Q: What does r2SCAN with semicore states give for an O atom (bonded to 3 Ga at 1.83 to 1.96 Å) in amorphous Ga-Zn-O with Ga:Zn = 5:1 (defect-free, melt-quenched sample 7) (remark: such values missed their lab check; a learned potential made the glass)?
A: The C_Q(¹⁷O) is 5.27 MHz.

Task: estimate the r2SCAN with semicore states result for an O atom (bonded to 2 In and 1 Ga at 1.82 to 2.17 Å) in amorphous mixed oxide of indium, gallium and zinc in the atomic proportions 2:3:1 (defect-free, melt-quenched sample 3) (remark: such values missed their lab check; a learned potential made the glass).
Answer: C_Q(¹⁷O) 4.54 MHz

Q: What does LAK on r2SCAN geometries give for an O atom (bonded to 2 Ga and 1 Zn at 1.85 to 2.12 Å) in amorphous mixed oxide of indium, gallium and zinc in the atomic proportions 3:2:1 (defect-free, melt-quenched sample 3) (remark: such values missed their lab check; a learned potential made the glass; the sign means little, as η is near 1)?
A: The C_Q(¹⁷O) is -4.92 MHz.

Q: What does r²SCAN give for an O atom (bonded to 4 In; 3.60 Å from the defect) at interstitial H (charge +1; as a hydroxyl; nearest metals In at 2.6 Å, In at 2.8 Å, In at 2.8 Å, Ga at 3.3 Å and In at 3.6 Å) in amorphous In-Ga-O with In:Ga = 2:1 (remark: such values missed their lab check; a learned potential made the glass)?
A: The C_Q(¹⁷O) is 2.80 MHz and the electric field gradient asymmetry parameter is 0.36.